compound  space group  system  functional  result
Mg3O2Se  Immm  -  r2SCAN+D3(BJ)  lowest zone-centre optic mode frequency (negative when imaginary) -200.5 cm^-1; ε<sub>∞</sub> (isotropic average) 4.122; n<sub>avg</sub> (long-wavelength limit, mean over directions) 2.030
PtN<sub>2</sub>O<sub>2</sub>  R-3m  P = 2 GPa  DFT (LDA)  lowest zone-centre optic mode frequency (negative when imaginary) 87.54 cm^-1